DFT results

Compound & System & Theory & Remark & Energy of formation from H₂O(g) and H₂(g) [eV] & E_ads − E_ads(clean surface), positive if weaker [eV] \\
\hline
atomic O adsorbed on Ir(111) precovered with 7.8 CO per nm² & 1.03 nm² cell & RPBE//rev-vdW-DF2 & the same calculation in rev-vdW-DF2 missed its lab check on clean surfaces & 1.25 & 0.40 \\